[r2SCAN+rVV10] indium phosphide (InP), cobalt atom occupying an indium lattice site: QTAIM charge of the Co atom with the defect in the +2 charge state = 0.37 e, QTAIM charge of the Co atom with the defect in the 0 charge state = 0.62 e, QTAIM charge of the Co atom with the defect in the -1 charge state = 0.65 e
[DFT-r2SCAN] t-zirconia, cobalt interstitial: QTAIM charge of the Co atom with the defect in the 0 charge state = 0.54 e, QTAIM charge of the Co atom with the defect in the -1 charge state = 0.26 e
[DFT-r2SCAN] 4H-silicon carbide, cobalt atom occupying a silicon lattice site, substitutional site 2b, coordination number 4 with C ligands, mean bond length at the site 1.89 Å (remark: this charge state isn't settled): QTAIM charge of the Co atom with the defect in the -1 charge state = 0.86 e
[DFT-r2SCAN] InAl7N8 (Cm), Co on Al's site, an ordered alloy, on the 4b site with 4 N neighbours at a mean 1.89 Å (remark: this charge state isn't settled): QTAIM charge of the Co atom with the defect in the +1 charge state = 1.45 e
[r2SCAN+rVV10] zinc telluride (ZnTe), cobalt interstitial: QTAIM charge of the Co atom with the defect in the +1 charge state = 0.45 e, QTAIM charge of the Co atom with the defect in the 0 charge state = 0.11 e, QTAIM charge of the Co atom with the defect in the -2 charge state = -0.13 e
[r2SCAN+rVV10] In3AlAs4 (#215), cobalt atom occupying an aluminum lattice site, chemically ordered alloy (remark: this charge state isn't settled): QTAIM charge of the Co atom with the defect in the 0 charge state = 0.52 e
[DFT-r2SCAN] baddeleyite-type hafnium oxide, cobalt interstitial (remark: this charge state isn't settled): QTAIM charge of the Co atom with the defect in the +1 charge state = 0.79 e